Simulation summary

crystal; case; theory; remark; calculated harmonic O-H stretch frequency [1/cm]; d_O-H [Å]; net Bader charge of H [e]
H at an interstitial site in low-density amorphous InGaZnO4, ρ = 4.75 g cm⁻³; q = +1, hydroxyl site: O coordinated by Ga (1.94 Å), Zn (2.19 Å), Zn (2.21 Å), next O 1.81 Å away from H; r2SCAN; "a learned potential made the glass; this method's wavenumbers just missed their lab check"; 3276; 0.989; 0.62